Task: estimate the PBE-D3(BJ) result for ATO-type SiO2 at 340 K and 8 bar.
Answer: energy ΔE above the quartz-type phase 8.5 kJ/mol per T